Simulation summary

Crystal, Symmetry, System, Theory, Remark, Result
AlSb, "F-43m, No. 216", "Sb on Al's site at the Al core of the 30° Shockley partial, Burgers vector 1/6⟨112⟩, line along ⟨110⟩, glide plane (111), core structure: glide set, with its core atoms paired along the line, one defect per 17.5 Å of line", dielectric-dependent r²SCAN hybrid on r²SCAN geometries, "the same calculation in r2SCAN missed its lab check in Si; includes the potential of a charged line, which depends on the cell", "defect–dislocation interaction energy at defect charge q = +1, with attraction counted as positive 1.15 eV"
InP, "F-43m, No. 216", "O on P's site at the P core of the 90° Shockley partial, Burgers vector 1/6⟨112⟩, line along ⟨110⟩, glide plane (111), core structure: glide set, with the double-period reconstruction, one defect per 16.7 Å of line", HSE06 on r²SCAN geometries, "the same calculation in r2SCAN missed its lab check in Si; includes the potential of a charged line, which depends on the cell", "binding energy to the dislocation (positive = attractive) for a mid-gap Fermi level, charge state -1 at the core and +1 in the bulk 1.13 eV; defect–dislocation interaction energy at defect charge q = +1, with attraction counted as positive 0.64 eV"
BAs, "F-43m, No. 216", "Si on B's site at the B core of the 30° Shockley partial, Burgers vector 1/6⟨112⟩, line along ⟨110⟩, glide plane (111), core structure: glide set, with its core atoms paired along the line, one defect per 13.5 Å of line", HSE06 on r²SCAN geometries, "the same calculation in r2SCAN missed its lab check in Si; includes the potential of a charged line, which depends on the cell", "defect–dislocation interaction energy at defect charge q = +1, with attraction counted as positive 1.01 eV"
SiC, "F-43m, No. 216", "Ta on Si's site at the Si core of the 90° Shockley partial, Burgers vector 1/6⟨112⟩, line along ⟨110⟩, glide plane (111), core structure: glide set, with the double-period reconstruction, one defect per 12.3 Å of line", HSE06 on r²SCAN geometries, the same calculation in r2SCAN missed its lab check in Si, binding energy to the dislocation (positive = attractive) at a Fermi level 0.64 eV above the VBM 0.88 eV; binding energy to the dislocation (positive = attractive) at a Fermi level 2.23 eV above the VBM 1.10 eV
Si, "Fd-3m, No. 227", "Se on Si's site at the 90° Shockley partial, Burgers vector 1/6⟨112⟩, line along ⟨110⟩, glide plane (111), core structure: glide set, with the single-period reconstruction, one defect per 15.4 Å of line", r2SCAN, "this method missed its lab check; the clean core has a lower form, which was corrected for", binding energy to the dislocation (positive = attractive) at a Fermi level 0.08 eV above the VBM 0.92 eV; binding energy to the dislocation (positive = attractive) at a Fermi level 0.59 eV above the VBM 1.46 eV
AlAs, "F-43m, No. 216", "Zn on Al's site at the As core of the 90° Shockley partial, Burgers vector 1/6⟨112⟩, line along ⟨110⟩, glide plane (111), core structure: glide set, with the double-period reconstruction, one defect per 16.1 Å of line", dielectric-dependent r²SCAN hybrid on r²SCAN geometries, "the same calculation in r2SCAN missed its lab check in Si; includes the potential of a charged line, which depends on the cell", "defect–dislocation interaction energy at defect charge q = -1, with attraction counted as positive 0.69 eV"
Ta, Im-3m, "interstitial F at the 1/2⟨111⟩ 71° mixed dislocation, Burgers vector 1/2⟨111⟩, line along ⟨111⟩, glide plane (110), one defect per 8.5 Å of line", RPBE on PBEsol geometries, the same calculation in r2SCAN missed its lab check, "defect–dislocation binding energy, positive for attraction 0.86 eV"
GaAs, "F-43m, No. 216", "Mn on Ga's site at the As core of the Lomer edge dislocation, Burgers vector 1/2⟨110⟩, line along ⟨110⟩, glide plane (001), core structure: 5/7 ring, one defect per 16.0 Å of line", r2SCAN, "this method missed its lab check in Si; the clean dislocation would itself be charged; includes the potential of a charged line, which depends on the cell; the crystal between the cell's cores is strongly sheared", "defect–dislocation interaction energy at defect charge q = -1, with attraction counted as positive 1.03 eV"